Calculated properties

β-vanadium pentoxide (P21/m, monoclinic), -1.2% uniaxial strain along [100] | r2SCAN+D3(BJ) | ΔE vs. the undeformed cell 0.909 meV per atom | uniaxial tensile stress (negative in compression) -2.224 GPa